| Crystal | Case | Theory | Remark | Result |
|---|---|---|---|---|
| GaAlAs2:Cd (P-4m2, [Cd] = 3.4×10²⁰ cm⁻³, 3.12% of Ga sites) | ordered alloy supercell, periodic charge-neutral doping, pristine r2SCAN lattice constants, SOC not included | TASK on r²SCAN geometries | not checked against measurements | calculated host bandgap before doping 1.992 eV |
| reaction Ru(cymene)(chd)(g) → Ru(s) + cymene(g) + C6H6(g) + H2(g) | chd: 1,3-cyclohexadiene, cymene: p-cymene | ωB97M-V with measured sublimation enthalpies | this method missed its lab check | enthalpy change of the reaction at 298 K -1.27 eV |